formula  symmetry  measured  method  remark  result
BeGeAs2  Pna21  -  HSE06  -  theoretical least direct gap 1.46 eV
Mg$_{2}$ZnAs$_{2}$  P3m1  -  HSE06  -  theoretical least direct gap 1.44 eV; theoretical band gap with spin-orbit coupling 1.07 eV
lanthanum mononitride  P4/nmm  -  HSE06  -  theoretical least direct gap 0.71 eV; theoretical band gap with spin-orbit coupling 0.58 eV
Bi2Te3O12  C2/c  -  HSE06  -  theoretical least direct gap 3.92 eV
NiSnP2S6  R3  -  HSE06  -  theoretical least direct gap 1.64 eV
CuGaSeS  I212121  CuGaSeS (I-42d): optical gap 1.92 eV (temperature not clearly stated, probably 77 K, absorption)  r²SCANh  -  theoretical least direct gap 1.66 eV; density 5.05 g/cm³; energy above competing phases 8 meV/atom
As4S3  Pnma  density 3.58 g/cm³ (dimorphite)  HSE06+D3  -  theoretical least direct gap 2.52 eV; theoretical band gap with spin-orbit coupling 2.49 eV; density 3.86 g/cm³; energy above competing phases 39 meV/atom
Sn$_{4}$NbO$_{6}$  P2$_{1}$2$_{1}$2  -  HSE06  -  theoretical least direct gap 1.90 eV
LiP$_{3}$H$_{2}$  Pna2$_{1}$  -  HSE06  -  theoretical least direct gap 3.05 eV
Ba$_{2}$HoInTe$_{5}$  Cmc2$_{1}$  -  HSE06  4f levels left out  theoretical least direct gap 1.41 eV; theoretical band gap with spin-orbit coupling 1.18 eV
ScGaO$_{3}$  R-3  -  HSE06+D3  -  theoretical least direct gap 6.40 eV; theoretical band gap with spin-orbit coupling 6.31 eV; density 5.20 g/cm³; energy above competing phases 52 meV/atom
Li$_{2}$PbTeO$_{6}$  R3  -  HSE06  -  theoretical least direct gap 2.72 eV; theoretical band gap with spin-orbit coupling 2.55 eV